C7H3F2P (P2_1/m)
functional: r2SCAN+D3(BJ)
G_H: 3.00 GPa
Young's modulus (Voigt–Reuss–Hill average): 7.99 GPa
VRH Poisson's ratio: 0.333

InGa2Al2P5 (C222)
functional: GFN1-xTB (tight binding)
energy difference ΔE with respect to the I-4m2 ordered configuration: -37.72 meV atom⁻¹